Relaxed structures from a DFT study of an ordered monolayer of the phosphonic acid C10H6F17O3P (R-PO(OH)2 → RPO3* + H2, R = 1H,1H,2H,2H-perfluorodecyl) on bare NiAl(110)

They can include metastable forms, forms that only their symmetry keeps from distorting, and reference structures, such as a clean host or a free molecule. Many lattices were held, and may come from another functional. Learned potentials proposed many of the starting structures, and made any amorphous part.

A slab (20 Al, 20 C, 34 F, 8 H, 20 Ni, 6 O and 2 P atoms), relaxed in rev-vdW-DF2 with the first 20 atoms held:
110
Lattice="-8.5724 8.0821 0 -2.8575 -4.0411 0 0 0 42" pbc="T T F"
Ni -2.857 -2.02 1
Al -4.286 0 1
Al -1.429 0 1
Ni -8.572 2.021 1
Ni -5.715 2.021 1
Ni -2.858 2.021 1
Al -10.001 4.041 1
Al -7.144 4.041 1
Al -4.286 4.041 1
Ni -8.572 6.062 1
Al -4.286 -2.021 3.021
Al -1.429 -2.021 3.021
Ni -5.715 0 3.021
Ni -2.857 0 3.021
Ni 0 0 3.021
Al -7.144 2.021 3.021
Al -4.286 2.021 3.021
Ni -8.572 4.041 3.021
Ni -5.715 4.041 3.021
Al -7.144 6.062 3.021
Al -10.02 4.031 4.949
Al -7.127 0 4.964
Al -1.427 0.005 4.992
Ni -2.85 -2.029 5.085
Al -4.308 -0.014 5.076
Ni -5.707 2.03 5.079
Al -7.104 4.075 5.081
Ni -8.605 6.065 5.079
Ni -8.513 2.047 5.178
Ni -2.903 1.993 5.198
Ni -8.725 4.122 6.822
Ni -2.758 -0.134 6.872
Ni -5.856 0.013 6.94
Ni -11.377 4.072 6.883
Ni -5.503 4.075 6.923
Al -4.289 -2.008 7.212
Al -7.165 6.115 7.177
Al -4.327 1.942 7.408
Al -7.114 2.181 7.399
Al -9.978 5.98 7.923
O -2.261 -0.697 8.912
O -6.853 5.532 8.894
O -7.585 3.095 8.992
O -4.381 -2.309 9.051
O -4.004 1.227 9.126
O -9.273 5.079 9.444
P -2.595 0.712 9.512
P -7.821 4.52 9.563
H -5.243 4.451 10.92
H -3.202 -3.589 11.24
C -2.538 0.578 11.292
C -7.412 4.48 11.306
H -5.907 2.904 11.516
H -3.382 -0.051 11.619
C -5.979 3.999 11.606
H -1.162 -1.069 11.696
H -2.719 1.596 11.675
H -7.556 5.512 11.665
C -1.197 0.027 11.798
H -8.15 3.848 11.822
F -6.128 0.167 12.902
C -5.635 4.425 13.025
F -8.329 1.765 13.054
F -10.122 4.242 13.239
C -1.043 0.411 13.257
F -3.797 -2.249 13.352
F -4.446 2.431 13.52
C -4.348 3.792 13.648
F -8.469 6.508 13.822
F -6.682 4.129 13.863
C -8.368 7.869 13.948
F -2.159 0.037 13.965
F -4.594 -0.005 15.152
C -6.975 0.101 15.167
F -6.931 1.462 15.279
F -8.673 3.911 15.484
C -11.035 4.187 15.461
F -2.337 -2.539 15.551
F -2.851 2.193 15.7
C -5.676 -0.489 15.825
F -5.184 3.668 15.87
F -0.724 -0.246 16.133
F -7.062 6.206 16.057
C -9.792 3.521 16.154
F -3.14 -0.312 17.382
C -5.52 -0.136 17.356
F -5.456 1.224 17.476
F -7.251 3.701 17.713
C -9.629 3.897 17.672
F -9.535 5.256 17.77
F -4.31 -2.109 17.96
C -4.248 -0.747 18.047
F -3.761 3.453 18.024
F -8.442 1.907 18.256
F -10.738 3.478 18.343
C -8.368 3.267 18.364
C -4.09 -0.369 19.561
F -1.699 -0.636 19.661
F -3.972 0.985 19.674
C -8.214 3.627 19.882
F -5.817 3.408 19.976
F -8.121 4.982 20.013
F -2.924 -2.345 20.3
C -2.844 -0.997 20.274
F -5.192 -0.78 20.252
F -7.01 1.656 20.556
C -6.956 3.006 20.576
F -9.308 3.19 20.569
F -2.816 -0.542 21.548
F -6.936 3.418 21.864

A slab (20 Al, 20 C, 34 F, 8 H, 20 Ni, 6 O and 2 P atoms), relaxed in rev-vdW-DF2 with the first 20 atoms held:
110
Lattice="-8.5724 8.0821 0 -2.8575 -4.0411 0 0 0 42" pbc="T T F"
Ni -2.857 -2.02 1
Al -4.286 0 1
Al -1.429 0 1
Ni -8.572 2.021 1
Ni -5.715 2.021 1
Ni -2.858 2.021 1
Al -10.001 4.041 1
Al -7.144 4.041 1
Al -4.286 4.041 1
Ni -8.572 6.062 1
Al -4.286 -2.021 3.021
Al -1.429 -2.021 3.021
Ni -5.715 0 3.021
Ni -2.857 0 3.021
Ni 0 0 3.021
Al -7.144 2.021 3.021
Al -4.286 2.021 3.021
Ni -8.572 4.041 3.021
Ni -5.715 4.041 3.021
Al -7.144 6.062 3.021
Al -7.123 0.012 4.98
Al -4.283 -0.015 4.973
Al -10.009 4.049 4.954
Al -7.164 4.046 4.996
Al -1.44 0 5.143
Ni -8.582 2.029 5.095
Ni -8.583 6.073 5.093
Ni -2.841 -2.019 5.24
Ni -5.682 2.041 5.153
Ni -2.87 2.003 5.157
Ni -5.701 4.089 6.796
Ni -5.706 0.032 6.871
Ni -11.194 4.013 6.931
Ni -8.658 4.011 6.877
Ni -3.108 0.037 6.989
Al -7.147 2.032 7.242
Al -4.284 -2.078 7.273
Al -7.117 5.978 7.34
Al -4.296 2.127 7.391
Al -9.903 6.077 7.361
O -6.319 4.81 8.739
O -3.932 -2.797 8.937
O -3.353 0.133 9.014
O -1.247 -1.33 9.08
O -7.069 2.4 9.087
O -4.595 2.87 9.086
P -1.898 0.029 9.492
P -5.992 3.452 9.459
C -5.956 3.823 11.23
H -11.019 4.236 11.211
H -6.634 -0.377 11.282
C -1.783 0.122 11.283
H -6.064 4.917 11.319
H -2.007 1.165 11.564
H -2.567 -0.521 11.717
H -6.831 3.356 11.709
H -8.837 6.692 11.668
C -0.392 -0.303 11.781
H -4.624 2.251 11.946
C -4.647 3.35 11.879
C -0.234 0.072 13.243
F -7.226 1.268 13.202
F -9.298 3.988 13.209
F -4.988 -0.252 13.285
C -4.491 3.926 13.273
F -3.035 -2.588 13.359
F -7.571 6.199 13.76
F -3.284 2.003 13.932
C -10.384 3.519 13.913
C -6.085 -0.671 14.005
F -1.327 -0.349 13.961
F -5.601 3.662 14.034
C -10.203 3.855 15.437
F -3.529 -0.408 15.539
C -5.908 -0.258 15.507
F -7.833 3.616 15.451
F -5.85 1.106 15.563
F -10.113 5.213 15.555
F -9.051 1.85 16.026
F -4.687 -2.213 16.117
C -8.946 3.208 16.124
F -8.454 7.464 16.101
C -4.63 -0.852 16.208
F -4.147 3.355 16.193
C -8.786 3.586 17.646
C -4.484 -0.468 17.728
F -6.411 3.365 17.699
F -8.679 4.944 17.742
F -2.101 -0.614 17.771
F -4.427 0.894 17.823
F -3.252 -2.43 18.327
F -7.62 1.586 18.253
C -7.534 2.947 18.349
F -9.902 3.179 18.313
C -3.208 -1.067 18.425
F -5.584 -0.913 18.398
C -3.059 -0.704 19.943
C -7.386 3.313 19.867
F -0.656 -0.865 20.036
F -4.991 3.098 19.986
F -7.289 4.669 19.993
F -2.999 0.653 20.075
F -8.486 2.882 20.549
C -1.784 -1.293 20.638
F -4.14 -1.169 20.632
F -6.185 1.345 20.566
C -6.135 2.696 20.577
F -10.376 5.438 20.625
F -1.775 -0.873 21.923
F -6.129 3.117 21.862

A slab (20 Al, 20 C, 34 F, 8 H, 20 Ni, 6 O and 2 P atoms), relaxed in rev-vdW-DF2 with the first 20 atoms held:
110
Lattice="2.8575 8.0821 0 -5.7149 4.0411 0 0 0 42" pbc="T T F"
Ni -2.857 2.021 1
Ni 0 2.021 1
Al -4.286 4.041 1
Al -1.429 4.041 1
Al 1.429 4.041 1
Ni -2.857 6.062 1
Ni 0 6.062 1
Al -1.429 8.082 1
Al 1.429 8.082 1
Ni -2.858 10.103 1
Ni 0 0 3.021
Al -1.429 2.021 3.021
Ni -2.857 4.041 3.021
Ni 0 4.041 3.021
Al -4.286 6.062 3.021
Al -1.429 6.062 3.021
Al 1.429 6.062 3.021
Ni -2.857 8.082 3.021
Ni 0 8.082 3.021
Al -1.429 10.103 3.021
Al -4.299 4.044 5.042
Al -1.403 4.038 4.985
Al -4.271 8.099 4.997
Al -1.431 8.086 4.995
Al 1.419 8.103 5.004
Ni -2.862 2.046 5.096
Ni 0.031 2.044 5.123
Ni -2.858 6.049 5.092
Ni -2.878 10.123 5.149
Ni -0.032 6.075 5.165
Ni 0.045 4.023 6.849
Ni -2.777 4.226 6.84
Ni -0.062 0.159 6.927
Ni -2.835 7.979 6.9
Ni -0.019 8.123 6.905
Al 1.447 6.171 7.217
Al -1.498 10.013 7.176
Al -1.532 2.04 7.277
Al -1.372 6.165 7.522
Al -4.322 6.129 7.806
O -2.225 3.211 8.665
O 0.455 3.392 8.927
O -1.759 10.681 8.884
O 1.566 5.677 8.988
O -3.947 5.057 9.308
O -0.938 5.568 9.267
P -3.546 3.569 9.429
P 0.399 4.834 9.545
H -1.92 1.586 10.938
H -3.266 7.518 11.14
C -3.302 3.282 11.175
C 0.624 4.699 11.327
H -0.728 9.201 11.384
H -2.591 4.055 11.511
C 0.057 9.958 11.538
H 1.049 5.667 11.647
H -4.721 6.613 11.598
H -4.263 3.493 11.672
C -4.19 7.566 11.741
H -0.364 4.61 11.801
C -2.401 1.908 13.002
F 2.041 8.228 12.957
F -1.344 2.794 13.156
F -2.142 6.006 13.198
C -3.784 7.723 13.2
F -2.782 8.675 13.296
F -0.064 7.703 13.384
C 0.908 8.634 13.625
F -4.233 5.44 13.656
F -0.587 10.478 13.753
C -3.279 6.399 13.866
F 0.877 4.147 13.951
C 1.188 8.698 15.174
F -2.871 11.023 15.201
F -0.739 1.588 15.395
F -1.34 4.739 15.45
C -2.982 6.479 15.407
F 0.747 6.405 15.624
F -2.036 7.443 15.596
C 1.695 7.364 15.826
F 0.029 9.054 15.795
F -3.441 4.188 15.882
F -4.126 6.856 16.044
C -2.485 5.141 16.072
C 1.968 7.483 17.375
F -2.09 9.809 17.436
F 0.061 0.357 17.576
C -2.212 5.258 17.619
F -0.549 3.543 17.704
F -1.264 6.217 17.821
F 1.531 5.18 17.853
F 0.82 7.878 17.994
C -3.248 10.194 18.047
F -2.642 2.95 18.103
F -3.364 5.648 18.235
C -1.713 3.93 18.299
C -2.977 10.306 19.588
F -1.395 8.489 19.681
C -1.456 4.058 19.843
F -1.999 11.229 19.806
F 0.04 2.166 19.954
F -0.459 4.963 20.049
F 1.606 6.675 20.227
F -3.475 8.025 20.201
C -2.513 8.97 20.266
F -2.049 1.833 20.545
F -2.582 4.503 20.47
C -1.035 2.725 20.551
F -2.248 9.228 21.566
F -0.719 3.009 21.835

A slab (12 Al, 10 C, 17 F, 4 H, 12 Ni, 3 O and 1 P atoms), relaxed in rev-vdW-DF2 with the first 12 atoms held:
59
Lattice="-5.7149 4.0411 0 -2.8575 -4.0411 0 0 0 42" pbc="T T F"
Ni -2.857 -2.02 1
Al -7.144 0 1
Al -4.286 0 1
Al -1.429 0 1
Ni -5.715 2.021 1
Ni -2.857 2.021 1
Al -4.286 -2.021 3.021
Al -1.429 -2.021 3.021
Ni -5.715 0 3.021
Ni -2.857 0 3.021
Ni 0 0 3.021
Al -4.286 2.021 3.021
Al -7.143 -0.026 5.002
Al -4.287 -0.013 5.012
Al -1.423 -0.016 5.034
Ni -5.758 2.001 5.05
Ni -2.822 1.994 5.09
Ni -2.867 -2.033 5.227
Ni -5.709 -0.098 6.925
Ni -2.877 -0.076 6.886
Ni -8.522 0.018 6.913
Al -4.32 1.997 7.092
Al -7.036 1.909 7.43
Al -4.327 -2.022 7.788
O -2.473 0.695 8.755
O -1.287 -1.531 9.217
O -3.808 -1.343 9.47
P -2.458 -0.612 9.637
H -3.211 1.895 10.867
C -2.283 -0.03 11.325
H -1.255 0.359 11.424
H -4.346 0.674 11.507
C -3.322 1.072 11.592
H -2.403 -0.88 12.015
F -6.862 -0.244 12.458
C -3.144 1.648 12.979
F -4.743 -1.818 13.097
F -5.441 2.225 13.082
C -4.198 2.749 13.327
F -3.225 0.654 13.925
F -2.157 -2.623 14.316
C -7.015 -0.757 14.802
F -0.745 -0.168 14.892
F -5.77 -0.245 15.031
C -8.08 0.348 15.14
F -4.37 2.231 15.641
F -3.184 -1.016 16.18
C -2.323 -3.196 16.633
F -4.635 -2.602 16.742
F -6.799 1.36 16.88
C -3.389 -2.097 16.985
F -8.248 -0.225 17.452
F -4.244 0.593 18.067
C -3.349 -1.607 18.475
F -2.119 -1.082 18.743
F -5.663 -0.976 18.672
C -4.406 -0.507 18.833
F -3.572 -2.662 19.309
F -4.235 -0.162 20.129

A slab (12 Al, 10 C, 17 F, 4 H, 12 Ni, 3 O and 1 P atoms), relaxed in rev-vdW-DF2 with the first 12 atoms held:
59
Lattice="-5.7149 4.0411 0 -2.8575 -4.0411 0 0 0 42" pbc="T T F"
Ni -2.857 -2.02 1
Al -7.144 0 1
Al -4.286 0 1
Al -1.429 0 1
Ni -5.715 2.021 1
Ni -2.857 2.021 1
Al -4.286 -2.021 3.021
Al -1.429 -2.021 3.021
Ni -5.715 0 3.021
Ni -2.857 0 3.021
Ni 0 0 3.021
Al -4.286 2.021 3.021
Al -4.275 0.008 4.986
Al -1.436 0.017 4.993
Ni -2.833 -2.02 5.053
Al -7.133 0.024 5.066
Ni -2.909 2.052 5.127
Ni -5.703 2.037 5.186
Ni -5.605 0.022 6.896
Ni -2.85 0.049 6.898
Ni -0.055 -0.043 6.912
Al -4.277 -2.051 7.119
Al -1.548 -1.946 7.393
Al -4.207 2.226 7.796
O -4.933 0.762 8.748
O -7.248 1.609 9.213
O -6.706 -0.928 9.447
P -6.225 0.53 9.632
H -3.609 0.38 10.858
C -5.708 0.76 11.336
H -4.47 -1.041 11.505
H -5.614 1.848 11.487
C -4.366 0.053 11.589
H -6.499 0.385 12.006
F -1.551 0.257 12.439
F -2.579 -1.613 13.047
C -3.86 0.381 12.977
F -3.714 1.753 13.115
C -2.479 -0.271 13.306
F -4.768 -0.03 13.924
F -8.211 -0.134 14.297
C -1.979 -0.074 14.781
F -6.361 2 14.827
F -1.916 1.268 15.027
C -0.578 -0.708 15.106
F -2.895 -0.641 15.616
F -6.355 -0.566 16.169
C -5.844 3.51 16.604
F -4.484 1.548 16.667
F -2.931 -3.235 16.872
C -4.446 2.883 16.95
F -1.062 -1.113 17.409
F -4.497 -1.024 18.066
C -6.876 -0.995 18.449
F -2.597 1.113 18.608
C -5.473 -1.592 18.804
F -6.839 0.332 18.764
F -4.929 2.424 19.253
F -5.228 -1.342 20.111

A slab (12 Al, 10 C, 17 F, 4 H, 12 Ni, 3 O and 1 P atoms), relaxed in rev-vdW-DF2 with the first 12 atoms held:
59
Lattice="-5.7149 4.0411 0 -2.8575 -4.0411 0 0 0 42" pbc="T T F"
Ni -2.857 -2.02 1
Al -7.144 0 1
Al -4.286 0 1
Al -1.429 0 1
Ni -5.715 2.021 1
Ni -2.857 2.021 1
Al -4.286 -2.021 3.021
Al -1.429 -2.021 3.021
Ni -5.715 0 3.021
Ni -2.857 0 3.021
Ni 0 0 3.021
Al -4.286 2.021 3.021
Al -7.161 -0.006 4.964
Al -4.32 -0.024 5.04
Al -1.375 0.014 5.017
Ni -5.718 1.999 5.079
Ni -2.794 -1.999 5.169
Ni -2.9 2.012 5.152
Ni -2.797 -0.02 6.815
Ni -8.462 -0.016 6.942
Ni -5.914 -0.021 6.912
Al -4.277 -2.056 7.215
Al -4.332 1.906 7.33
Al -7.104 2.065 7.552
O -3.45 0.729 8.666
O -4.329 -1.622 9.03
O -1.835 -1.24 9.256
P -3.238 -0.611 9.466
H -4.497 1.681 10.69
C -3.419 -0.156 11.194
H -5.547 0.377 11.302
C -4.559 0.852 11.413
H -2.449 0.287 11.477
H -3.557 -1.069 11.795
F -5.371 3.561 12.262
C -4.453 1.441 12.805
F -6.768 1.951 12.881
F -3.218 2.058 12.954
C -5.542 2.51 13.132
F -4.527 0.445 13.749
F -3.528 -2.862 14.114
C -5.523 3.048 14.609
F -2.111 -0.414 14.68
F -7.141 -0.478 14.856
C -0.878 0.108 14.938
F -5.745 1.993 15.443
F -4.557 -1.253 15.983
C -3.703 -3.434 16.432
F -3.158 1.202 16.526
F -2.467 -2.915 16.68
C -4.771 -2.338 16.781
F -1.055 -0.462 17.25
F -5.613 0.354 17.871
C -4.743 -1.857 18.274
F -4.194 2.839 18.458
F -3.509 -1.351 18.56
C -5.79 -0.748 18.628
F -2.132 1.126 19.098
F -5.625 -0.409 19.928

A slab (28 Al, 20 C, 34 F, 8 H, 28 Ni, 6 O and 2 P atoms), relaxed in rev-vdW-DF2 with the first 28 atoms held:
126
Lattice="8.5724 8.0821 0 -5.7149 4.0411 0 0 0 42" pbc="T T F"
Ni -2.857 2.021 1
Ni 0 2.021 1
Al -4.286 4.041 1
Al -1.429 4.041 1
Al 1.429 4.041 1
Al 4.286 4.041 1
Ni -2.857 6.062 1
Ni 0 6.062 1
Ni 2.857 6.062 1
Ni 5.715 6.062 1
Al 1.429 8.082 1
Al 4.286 8.082 1
Al 7.144 8.082 1
Ni 2.857 10.103 1
Ni 0 0 3.021
Al -1.429 2.021 3.021
Al 1.429 2.021 3.021
Ni -2.857 4.041 3.021
Ni 0 4.041 3.021
Ni 2.858 4.041 3.021
Al -1.429 6.062 3.021
Al 1.429 6.062 3.021
Al 4.286 6.062 3.021
Ni 0 8.082 3.021
Ni 2.857 8.082 3.021
Ni 5.715 8.082 3.021
Al 1.429 10.103 3.021
Al 4.286 10.103 3.021
Al -4.328 4.047 5.018
Al -1.462 4.046 5.013
Ni 5.722 6.046 4.989
Al -1.405 8.054 5.023
Al 1.434 8.076 5.018
Al 4.299 8.083 5.015
Al 7.116 8.093 5.011
Ni -0.01 2.036 5.105
Al 1.46 4.027 5.058
Ni -2.878 6.05 5.14
Ni 0.023 6.026 5.122
Ni 2.878 6.027 5.069
Ni 2.854 10.116 5.064
Ni -2.862 2.04 5.202
Ni -0.04 3.856 6.854
Ni -2.958 4.089 6.871
Ni 2.882 8.083 6.901
Ni 5.713 8.07 6.941
Ni 8.465 8.151 6.93
Ni 2.977 3.923 6.97
Ni 0.022 8.063 6.95
Al 4.36 6.059 7.133
Al 1.546 6.131 7.157
Al 1.391 10.087 7.161
Al -1.315 6.03 7.266
Al 4.173 10.051 7.281
Al -1.508 1.971 7.479
Al 1.44 1.989 7.849
O -0.557 4.888 8.649
O 1.876 5.43 8.845
O -3.348 4.69 8.925
O 4.091 10.488 9.092
O -1.949 2.53 9.218
O 1.094 3.039 9.411
P 0.749 4.541 9.453
P -3.274 3.252 9.562
H 0.537 7.174 10.408
H -1.087 6.571 10.812
H 0.712 0.823 11.104
C 0.51 5.107 11.137
C -0.03 6.548 11.12
C -3.305 3.462 11.342
H -2.359 3.98 11.576
H 1.496 5.055 11.625
H -0.163 4.42 11.671
H -3.235 2.465 11.803
F 4.151 4.738 11.819
F 0.56 9.43 11.825
C -4.512 4.258 11.883
H 3.305 11.664 12.312
F -3.306 6.245 12.351
C 0.094 7.197 12.484
C -0.376 8.687 12.5
F 4.506 7.316 12.849
F 1.411 7.175 12.898
F -0.418 2.278 13.014
C -4.02 5.216 12.952
F -0.638 6.506 13.432
C 0.583 1.81 13.839
F -3.149 4.573 13.804
F 1.271 4.063 13.888
C 5.125 5.262 13.926
F 6.449 7.255 13.922
C 5.148 6.835 13.956
F 3.913 4.841 14.392
F 4.915 9.627 14.39
F 0.054 0.819 14.614
C 1.077 3.005 14.732
F 0.384 8.846 14.763
F 3.103 7.385 15.038
C 4.451 7.431 15.233
F 2.262 2.672 15.319
F -1.062 3.861 15.279
C 4.841 8.914 15.559
F 2.743 10.035 15.746
C 0.106 3.465 15.867
F 1.385 5.512 15.974
F 6.067 8.929 16.153
F 4.78 6.66 16.31
F -3.642 3.646 16.417
C 3.799 9.62 16.502
F -1.057 6.264 16.569
F -0.148 2.417 16.7
C 0.677 4.645 16.749
C 4.341 10.865 17.274
F 3.357 8.728 17.436
C -0.438 5.463 17.486
F 1.52 4.107 17.68
F 3.302 11.488 17.874
F -1.354 4.595 18.008
F -3.343 2.415 18.22
F -1.012 8.438 18.164
F 1.259 6.973 18.252
C 0.104 6.361 18.648
C -0.887 7.481 19.108
F -2.104 6.953 19.37
F 0.369 5.573 19.727
F -0.407 8.051 20.235

A slab (28 Al, 20 C, 34 F, 8 H, 28 Ni, 6 O and 2 P atoms), relaxed in rev-vdW-DF2 with the first 28 atoms held:
126
Lattice="8.5724 8.0821 0 -5.7149 4.0411 0 0 0 42" pbc="T T F"
Ni -2.857 2.021 1
Ni 0 2.021 1
Al -4.286 4.041 1
Al -1.429 4.041 1
Al 1.429 4.041 1
Al 4.286 4.041 1
Ni -2.857 6.062 1
Ni 0 6.062 1
Ni 2.857 6.062 1
Ni 5.715 6.062 1
Al 1.429 8.082 1
Al 4.286 8.082 1
Al 7.144 8.082 1
Ni 2.857 10.103 1
Ni 0 0 3.021
Al -1.429 2.021 3.021
Al 1.429 2.021 3.021
Ni -2.857 4.041 3.021
Ni 0 4.041 3.021
Ni 2.858 4.041 3.021
Al -1.429 6.062 3.021
Al 1.429 6.062 3.021
Al 4.286 6.062 3.021
Ni 0 8.082 3.021
Ni 2.857 8.082 3.021
Ni 5.715 8.082 3.021
Al 1.429 10.103 3.021
Al 4.286 10.103 3.021
Al -4.327 4.048 5.017
Al -1.461 4.047 5.014
Ni 5.723 6.047 4.99
Al -1.405 8.055 5.024
Al 1.435 8.078 5.018
Al 4.299 8.084 5.015
Al 7.116 8.093 5.012
Ni -0.01 2.037 5.105
Al 1.46 4.028 5.058
Ni 0.023 6.027 5.12
Ni 2.88 6.029 5.07
Ni -2.878 6.051 5.142
Ni 2.855 10.117 5.064
Ni -2.863 2.041 5.2
Ni -0.038 3.86 6.854
Ni -2.955 4.089 6.871
Ni 2.884 8.085 6.902
Ni 5.712 8.072 6.942
Ni 8.468 8.15 6.929
Ni 2.977 3.924 6.973
Ni 0.023 8.065 6.951
Al 1.545 6.134 7.149
Al 4.361 6.061 7.139
Al 1.392 10.089 7.164
Al -1.313 6.031 7.268
Al 4.173 10.052 7.286
Al -1.504 1.971 7.472
Al 1.443 1.99 7.851
O -0.548 4.895 8.655
O 1.893 5.417 8.827
O -3.337 4.693 8.922
O 4.101 10.492 9.098
O -1.939 2.53 9.21
O 1.097 3.039 9.415
P 0.762 4.543 9.45
P -3.261 3.255 9.559
H 0.625 7.189 10.378
H -1.012 6.629 10.798
H 0.754 0.843 11.12
C 0.55 5.131 11.131
C 0.046 6.585 11.101
C -3.273 3.467 11.339
H -2.316 3.967 11.562
H 1.54 5.06 11.61
H -0.134 4.468 11.681
H -3.216 2.468 11.797
F 4.276 4.811 11.765
F 0.693 9.474 11.785
C -4.459 4.282 11.895
F -3.222 6.261 12.321
H 3.36 11.701 12.348
C 0.19 7.247 12.455
C -0.258 8.747 12.457
F 4.623 7.382 12.797
C -3.937 5.245 12.944
F 1.508 7.21 12.863
F -0.324 2.326 13.03
F -0.548 6.579 13.415
C 0.686 1.857 13.843
F -3.058 4.603 13.788
F 1.397 4.105 13.866
C 5.241 5.33 13.879
C 5.264 6.903 13.905
F 6.565 7.323 13.871
F 4.026 4.914 14.343
F 5.041 9.698 14.346
F 0.163 0.875 14.633
C 1.199 3.055 14.72
F 0.499 8.917 14.719
F 3.219 7.459 14.982
C 4.566 7.5 15.181
F 2.387 2.716 15.299
F -0.925 3.945 15.274
C 4.96 8.982 15.513
F 2.874 10.125 15.691
C 0.24 3.533 15.858
F 1.512 5.581 15.948
F 6.183 8.991 16.112
F 4.89 6.728 16.26
F -3.485 3.695 16.41
C 3.916 9.689 16.454
F -0.907 6.333 16.61
F -0.025 2.489 16.695
C 0.827 4.706 16.734
C 4.466 10.917 17.247
F 3.451 8.793 17.373
C -0.276 5.513 17.502
F 1.694 4.165 17.641
F 3.429 11.554 17.835
F -1.187 4.639 18.022
F -3.241 2.443 18.205
F -0.793 8.494 18.237
F 1.445 6.993 18.278
C 0.286 6.387 18.673
C -0.692 7.509 19.155
F -1.922 6.994 19.388
F 0.55 5.578 19.737
F -0.216 8.039 20.303

A slab (28 Al, 20 C, 34 F, 8 H, 28 Ni, 6 O and 2 P atoms), relaxed in rev-vdW-DF2 with the first 28 atoms held:
126
Lattice="-8.5724 4.0411 0 -2.8575 -8.0821 0 0 0 42" pbc="T T F"
Ni -5.715 -6.061 1
Ni -2.857 -6.061 1
Al -10.001 -4.041 1
Al -7.144 -4.041 1
Al -4.286 -4.041 1
Al -1.429 -4.041 1
Ni -8.572 -2.02 1
Ni -5.715 -2.02 1
Ni -2.857 -2.02 1
Al -7.144 0 1
Al -4.286 0 1
Al -1.429 0 1
Ni -8.572 2.021 1
Ni -5.715 2.021 1
Al -4.286 -6.061 3.021
Ni -8.572 -4.041 3.021
Ni -5.715 -4.041 3.021
Ni -2.857 -4.041 3.021
Al -10.001 -2.021 3.021
Al -7.144 -2.021 3.021
Al -4.286 -2.02 3.021
Al -1.429 -2.02 3.021
Ni -8.572 0 3.021
Ni -5.715 0 3.021
Ni -2.857 0 3.021
Ni 0 0 3.021
Al -7.144 2.021 3.021
Al -4.286 2.021 3.021
Ni -2.822 -6.077 5.046
Al -7.148 -4.054 5.018
Al -4.303 -4.063 5.032
Al -1.437 -4.055 5.032
Al -7.166 -0.021 5.006
Al -1.41 -0.015 4.984
Ni -8.58 1.997 5.032
Ni -5.688 1.991 5.016
Ni -5.751 -6.092 5.076
Al -9.985 -4.08 5.054
Ni -2.855 -2.04 5.133
Al -4.279 -0.037 5.055
Ni -8.576 -2.04 5.209
Ni -5.727 -2.045 5.153
Ni -2.875 -4.012 6.929
Ni -0.081 -0.158 6.942
Ni -2.736 -0.1 6.87
Ni -5.792 -0.026 6.874
Ni -8.588 0.089 6.891
Ni -8.481 -4.136 6.964
Ni -5.773 -4.126 6.961
Al -4.262 -6.076 7.096
Al -7.088 2.037 7.147
Al -10.09 -2.214 7.22
Al -4.343 -2.139 7.335
Al -7.185 -2.081 7.412
Al -4.247 1.907 7.425
Al -1.361 -2.086 8.035
O -3.538 0.911 8.907
O -10.12 -1.676 8.962
O -4.542 -1.441 9.048
O -7.585 -1.462 9.126
O -9.073 0.651 9.179
O -2.07 -1.165 9.495
P -8.944 -0.852 9.558
P -3.459 -0.483 9.613
H -9.17 -3.228 10.681
C -9.088 -1.114 11.329
C -3.716 -0.108 11.359
H -4.75 0.256 11.483
H -3.055 0.756 11.544
F -5.101 -2.702 11.633
C -9.027 -2.638 11.603
H -10.051 -0.679 11.641
H -8.286 -0.579 11.856
F -7.794 2.781 11.877
H -8.048 -2.912 12.017
H -2.57 -1.875 11.97
F -2.79 -6.837 12.059
C -3.369 -1.222 12.361
C -10.107 -3.072 12.567
C -4.56 -2.077 12.734
C -10.071 -4.604 12.907
F -8.763 -5 12.999
F -3.503 -4.159 13.146
F -5.567 -1.289 13.277
H -2.993 -0.771 13.29
F -6.456 -3.985 13.592
C -4.216 -3.177 13.787
F -9.999 -2.365 13.752
F -9.13 1.075 13.755
F -6.939 0.909 14.044
F -5.234 -6.174 14.163
F -0.615 -0.412 14.213
C -7.931 3.088 14.236
C -5.451 -3.823 14.501
C -8.066 1.539 14.481
F -3.418 -2.627 14.755
C -5.153 -5.223 15.146
F -10.094 -4.462 15.281
F -5.879 -2.97 15.475
F -7.946 -1.13 15.552
F -3.893 -5.216 15.656
F -10.033 -0.416 15.818
F -3.94 0.242 15.773
F -7.414 -5.329 15.908
C -8.285 1.185 15.995
C -6.138 -5.613 16.302
C -8.752 -0.286 16.261
F -9.23 2.038 16.489
F -1.906 0.529 16.612
C -3.203 0.946 16.686
F -7.109 1.381 16.656
F -5.835 -4.861 17.399
F -8.85 -3.066 17.352
F -4.822 -1.464 17.606
C -8.714 -0.707 17.77
F -2.155 -6.076 17.856
C -9.399 -2.077 18.091
C -3.722 0.625 18.127
F -7.419 -0.803 18.179
F -2.746 -1.554 18.313
F -4.919 1.254 18.318
C -3.921 -0.896 18.433
F -9.343 0.25 18.514
F -2.818 1.095 19.034
F -9.202 -2.352 19.4
F -4.363 -1.021 19.705
